Calculated properties

Within DFT-r2SCAN, the MgHfO₃(112̄0) surface (R3c) (outermost layer O, subsurface 2 O) is found to have an energy of occupied surface states above the valence band maximum of 0.84 eV, a lowest empty surface level below the bottom of the conduction band of 0.85 eV and a mean of the two principal surface stresses (tension positive) of 0.4 N/m.